Calculated properties

Within DFT (LDA), As2OS2 [C2/m] is found to have a CBM effective mass of 0.44 m_0.